Simulation summary

1. KScO2 in #194: HSE12 calculated Eg (direct) 6.578 eV